Computed values

Compound & Space group & Method & Remark & top zone-centre optical mode [cm-1] \\
\hline
tetragonal Ir$_{2}$Cu & #139 & MACE-MPA-0 (machine-learned potential) & without LO-TO splitting & 207 \\